Computed values

Formula & System & Functional & Remark & Adiabatic electron affinity [eV] \\
\hline
gaseous InBr2(PMe3) & name: dibromo(trimethylphosphine)indium & ωB97M-V//ωB97X-D3(BJ) & not checked against measurements & 2.63 \\